{"compound": "Mg3Zn2Te5", "space_group": "I-4m2", "system": "+2.25% uniaxial strain along [001], other dimensions held", "method": "HSE06", "calculated E_gap [eV]": 2.53}
{"compound": "BaMg3S4", "space_group": "P63/mmc, no. 194", "method": "HSE06", "calculated smallest valence-to-conduction band gap at the same k-point [eV]": 3.030}
{"compound": "CdB2PbO6", "space_group": "R-3, no. 148", "method": "r²SCAN+rVV10", "calculated smallest valence-to-conduction band gap at the same k-point [eV]": 2.398}
{"compound": "ordered CdS0.2Se0.6Te0.2", "space_group": "R3m, no. 160", "system": "external pressure of 8 GPa", "method": "GW (G₀W₀@r²SCAN)", "calculated smallest valence-to-conduction band gap at the same k-point [eV]": 1.137}
{"compound": "GeSc4STe6", "space_group": "P-3m1", "method": "r²SCAN+rVV10", "V/N [Å3/atom]": 27.8}
{"compound": "Pd6CuAg2Zn3", "space_group": "P-1, no. 2", "method": "PBEsol", "polycrystalline longitudinal elastic wave velocity v_l [km s⁻¹]": 4.550, "aggregate shear-wave velocity V_S [km s⁻¹]": 2.046, "Debye temperature from elastic constants [K]": 282.7}
{"compound": "ZnAlGaSe2STe", "space_group": "P1, no. 1", "method": "r²SCAN", "remark": "without LO-TO splitting", "highest optical phonon frequency at Γ [1/cm]": 402}
{"compound": "ordered CaS0.2Te0.8", "space_group": "I-4m2, no. 119", "method": "PET-OMAD-S (machine-learned potential)", "remark": "doubtful: the cell is unstable against strain in DFT", "elastic stiffness coefficient c44 [GPa]": 4.43, "Hill-averaged Poisson ratio": 0.382, "polycrystalline longitudinal elastic wave velocity v_l [km s⁻¹]": 3.217, "aggregate shear-wave velocity V_S [km s⁻¹]": 1.405, "Debye temperature from elastic constants [K]": 141.4}
{"compound": "Mg4TaPN6", "space_group": "Cm, no. 8", "method": "rVV10", "hole conductivity effective mass (directional harmonic mean) [mₑ]": 1.662}
{"compound": "Ni6TaSb", "space_group": "Cmmm, no. 65", "method": "HSE06", "average DOS within approximately ±0.2 eV of the Fermi level [states/eV per atom]": 0.359}
{"compound": "LuY3Ag2", "space_group": "P4/mmm, no. 123", "method": "AM05", "ΔH_f [eV/atom]": -0.19}
{"compound": "ordered As2Se1.5Te1.5", "space_group": "Cm, no. 8", "method": "HSE06+D3(BJ)", "calculated E_gap [eV]": 0.73, "experiment": "As2Se1.5Te1.5 (alloy, amorphous): optical gap 0.94 eV (optical absorption edge)"}